[optB88-vdW//rev-vdW-DF2] the reaction cyclo[C(CH)CHCHCHCHCH]* → cyclo[C(C)CHCHCHCHCH]* + H* on Mo(110) (remark: the same calculation in rev-vdW-DF2 missed its lab check): reaction barrier measured from the adsorbed reactant = 0.63 eV
[rev-vdW-DF2] the reaction CH3C(CH)CH2* → CH2C(CH)CH2* + H* on Ru(10-15) (remark: this method missed its lab check): reaction barrier measured from the adsorbed reactant = 0.07 eV
[RPBE//rev-vdW-DF2] the reaction Rh(acac)(cod)* → Rh(CH3C(O)CHC(CH2)O)(cod)* + H* on Rh(111) precovered with 2.5 CH3 per nm², 1.57 nm² cell, acac: acetylacetonate, cod: 1,5-cyclooctadiene (remark: the layer rearranges into a higher form than its reference, and a lower one may exist; the search may have missed a lower arrangement of the layer; the reactant is unbound in this method, so this means little): reaction barrier measured from the adsorbed reactant = 0.61 eV
[RPBE//rev-vdW-DF2] dissociation of adsorbed CH2CHCHCH2 into adsorbed CH2CHCCH2 and H on Ir(111): reaction barrier measured from the adsorbed reactant = 0.34 eV, ETS − E(gas-phase reactant) = -0.68 eV